DFT results

Task: estimate the GGA-PBEsol result for NbMoTiVSi4 [Pmm2] (2 + 2 superlattice).
Answer: average distance between Mo and its 10 nearest neighbours 2.690 Å